First-principles data

Si(001)/Si2N2O interface, Si dangling bond (backed by three Si, a centre of the Pb family) near the interface, 0.8 Å into the Si from interface 1, total charge 0, reaction: Si-H + H2O → Si-OH + H2
functional: HISS
remark: one path at one site in one model; the bonds that change differ from those named; not checked against measurements
Ea,fwd: 2.27 eV
barrier height for the reverse reaction: 2.40 eV
ΔE_rxn: -0.13 eV

2Al+1Ga-backed N dangling-bond trap near Si3N4 on polar-face Al0.25Ga0.75N, 0.8 Å into the Al0.25Ga0.75N from interface 2, the N face, (000-1), of Al0.25Ga0.75N against Si3N4, total charge 0, reaction: N-H + H′2 → N-H′ + HH′
functional: RPBE
remark: one path at one site in one model; an end point may not be fully relaxed; more than one step, with one saddle converged; not checked against measurements
Ea,fwd: 0.67 eV

Si3≡Si• dangling bond near the Al2O3/Si(001) interface, 0.5 Å into the Si from interface 2, the lower (001) face of Si against Al2O3, total charge 0, reaction: Si• + HF → Si-F + H
functional: LC-ωPBE
remark: one path at one site in one model; the released atom ends up bonded, not free; an end point may not be fully relaxed; more than one step, with one saddle converged; the path dips below its start; not checked against measurements
Ea,fwd: 0.80 eV

a-HfO2/a-InGaZn4O7 interface with a nearby oxygen vacancy, 1.8 Å into the amorphous InGaZn4O7 from interface 1, total charge +2, reaction: H in the O vacancy + H on a nearby anion → the vacancy + H2
functional: HISS
remark: one path at one site in one model; the reactants have a lower arrangement; not checked against measurements
Ea,fwd: 1.16 eV
ΔE_rxn: 0.92 eV

near-interface trivalent silicon (two Si back bonds, one O back bond), HfO2/SiO2 bilayer on Si(001), 0.6 Å into the Si from interface 1, the upper (001) face of Si against SiO2, total charge 0, reaction: Si-H + H2O → Si-OH + H2
functional: DFT (r2SCAN)
remark: one path at one site in one model; not checked against measurements
Ea,fwd: 3.27 eV

an O vacancy near the interface of orthorhombic Hf0.5Zr0.5O2(100) on amorphous SiO2, 1.8 Å into the orthorhombic Hf0.5Zr0.5O2 from interface 1, total charge +1, reaction: H in the O vacancy → the vacancy + H on a nearby anion
functional: DFT (r2SCAN)
remark: one path at one site in one model; not checked against measurements
Ea,fwd: 3.06 eV
barrier height for the reverse reaction: 0.28 eV
ΔE_rxn: 2.78 eV

a-Al2O3/a-In3GaZn2O8 interface with a nearby oxygen vacancy, 2.1 Å into the amorphous Al2O3 from interface 2, total charge +2, reaction: H in the O vacancy + H on a nearby anion → the vacancy + H2
functional: HISS
remark: one path at one site in one model; the reactants have a lower arrangement; not checked against measurements
Ea,fwd: 0.88 eV
ΔE_rxn: -0.04 eV

non-defect O atom near the interface of a-InGa3Zn2O8 with an a-Al2O3 overlayer, 3.9 Å into the amorphous InGa3Zn2O8 from interface 2, total charge +1, reaction: O-H → H on another O, sought towards the channel's middle
functional: HISS
remark: one path at one site in one model; not checked against measurements
Ea,fwd: 0.18 eV
barrier height for the reverse reaction: 1.03 eV
ΔE_rxn: -0.85 eV